Within r2SCAN, GaMn₂Zn (P4/mmm) is found to have a modulus of rigidity of 57.2 GPa, an elastic modulus of 142 GPa, a Poisson's ratio σ of 0.24, a crystallographic density Dx of 7.14 g cm⁻³, a B of 90.3 GPa and a universal anisotropy factor AU of 1.4.